Calculated properties

Crystal  Space group  System  Method  Result  experiment
LuYRh₂  No. 225  -  linear response in PBEsol  electron-phonon coupling constant λ 0.09  -
Ga₃AsTe₂Br₂  No. 156  -  r2SCAN+rVV10  electron density-of-states effective mass 0.29 m₀; effective electron mass m_n* in the direction of lowest mass 0.12 m₀; splitting between the lowest and next conduction bands at the conduction band minimum 0.28 eV; density of states effective mass of holes m_dh 1.46 m₀; m_h* along the lightest direction 0.67 m₀; energy separation between the highest and second-highest valence bands at the VBM k-point 0.00 eV  -
LiSi₅BO₁₂  No. 4  -  r2SCAN+rVV10  lowest optical phonon frequency at Γ 61 cm⁻¹; wavenumber of the highest vibrational mode at the Brillouin zone center with TO–LO splitting 1216 cm⁻¹  -
HfRuTe  F-43m  temperature: 300  Boltzmann equation in PET-MAD, on a structure that the potential relaxed and DFT didn't  wave-like tunneling fraction of κ_L at 300 K from the Boltzmann transport equation with a machine learning potential 1 %; relative contribution of four-phonon processes to the scattering of heat-carrying modes at 300 K, from the Boltzmann transport equation with a machine-learned potential 3 %; cutoff MFP giving half of the total lattice thermal conductivity at 300 K by the BTE with a machine-learned force field 32.7 nm  -
Na2(H2O2)2(O2)  C2/m  -  r2SCAN, on the structure from HSE06, of the electrons alone, at long wavelengths  n (r²SCAN) 1.392; birefringence Δn (r2SCAN) 0.032  -
AuSiP  No. 186  -  HSE06  ε(0) 11.5  -
LiBa₂AgPo₄  No. 115  -  r2SCAN+rVV10  formation energy per atom -1.11 eV atom⁻¹  -
Cs₂PbSe₃  No. 64  -  r2SCAN  atomic volume 38.2 Å3/atom  -
cubic lanthanum aluminate  No. 221  -  r2SCAN  ρ 6.54 g/cm³; atomization energy per atom 6.82 eV atom⁻¹  LaAlO3 (rhombohedral perovskite, R-3c): density = 6.51 g/cm³
Sr₇Ge₂Te₂S₇  No. 156  -  r2SCAN  magnetic moment per atom 0.00 μ_B/atom  -
LiPbCl₃  No. 161  -  r2SCAN  atomic volume 24.6 Å3/atom  -
MgZrNi₂Bi₂  No. 122  temperature: 300, doping: 20  r2SCAN  complexity factor N_v*K* at an electron doping level of 10²⁰ cm⁻³ and T = 300 K 3.6; n-type PF_best/PF_worst at 300 K and the optimal doping for the best axis 1.1; p-type Fermi surface complexity factor N_v*K* at 10²⁰ cm⁻³ and 300 K 1.3; p-type power factor anisotropy at 300 K (best-axis peak over worst-axis value at the same doping) 1.1; two-signed thermoelectric power at T = 300 K 0 uV/K  -
Zr₂Ni₃Si₄  No. 64  -  r2SCAN  atomic volume 13.5 Å3/atom  -
Zr₂PTe₂  No. 164  -  phonons alone in PBEsol, at 300 K  300 K mean free path of conduction electrons 4.8 nm  -
LiMg₂In  No. 59  wavelength: 250, thickness: 10  PBE  minimum plasma energy over polarizations 3.71 eV; reflectivity at 250 nm 84 %; quasi-static Q_LSPR (−ε_1/ε_2) at 250 nm 4.17; lightness L* 93; a* (CIE 1976 L*a*b*) 0.00; color coordinate b* 0.00  -
CaGa₂Te₄  No. 97  -  r2SCAN  magnetic moment per atom 0.00 μ_B/atom  -